## RhIr3O8 (Cmmm), Cl replacing O (site 2 of 3), 1 out of 16
MACE-MPA-0 (machine-learned potential) results
substitution energy: 2.36 eV